1. beta-bismuth tetratitanate, +1% uniaxial strain along [010]: GGA-PBEsol strain-induced change in total energy 0.894 meV/atom, applied uniaxial stress (σ > 0 for tension) 2.377 GPa
2. BeS in P42/mnm, +4.5% biaxial strain in the (001) plane: r²SCAN strain-induced change in total energy 32.02 meV/atom, average in-plane normal stress (+ tensile, − compressive) 7.294 GPa
3. Ga3Ru2 in I4/mmm, -0.75% uniaxial strain along [100]: MACE-MPA-0 (machine-learned potential) strain-induced change in total energy 0.476 meV/atom, applied uniaxial stress (σ > 0 for tension) -1.446 GPa
4. Cu2LaNi3 in P6/mmm, -1.2% biaxial strain in the (0001) plane: PET-OMat-S (machine-learned potential) strain-induced change in total energy 2.980 meV/atom, average in-plane normal stress (+ tensile, − compressive) -2.727 GPa
5. Cl2Se2Th in C2/m, +3% biaxial strain in the (001) plane, other dimensions held: r2SCAN+D3(BJ) strain-induced change in total energy 11.60 meV/atom, average in-plane normal stress (+ tensile, − compressive) 1.978 GPa
6. Ba2In2O5 in Ima2, +2% biaxial strain in the (001) plane: GGA-PBEsol strain-induced change in total energy 7.294 meV/atom, average in-plane normal stress (+ tensile, − compressive) 3.394 GPa
7. SrAgSi3 in I4mm, +2.4% biaxial strain in the (110) plane, other dimensions held: PET-MAD-S 1.6 (machine-learned potential) strain-induced change in total energy 10.75 meV/atom, average in-plane normal stress (+ tensile, − compressive) 3.440 GPa
8. Sc2YAl2N5 in R3m, +3% biaxial strain in the (0001) plane, other dimensions held: DFT-LDA strain-induced change in total energy 29.63 meV/atom, average in-plane normal stress (+ tensile, − compressive) 14.76 GPa
9. ordered NiSn1.25Ge0.75 in P-43m, +2.4% uniaxial strain along [001]: DFT-LDA strain-induced change in total energy 3.965 meV/atom, applied uniaxial stress (σ > 0 for tension) 3.092 GPa
10. Mg7Se2Te5 in R3m, +3.6% shear strain between [11-20] and [0001]: GGA-PBEsol strain-induced change in total energy 1.321 meV/atom, σ_shear 0.378 GPa
11. BaBiO6Pt in P312, -1% uniaxial strain along [11-20]: MACE-MPA-0 (machine-learned potential) strain-induced change in total energy 0.425 meV/atom, applied uniaxial stress (σ > 0 for tension) -0.778 GPa
12. AsIn4N3 in P3m1, -1.2% uniaxial strain along [0001]: GGA-PBEsol strain-induced change in total energy 1.175 meV/atom, applied uniaxial stress (σ > 0 for tension) -1.713 GPa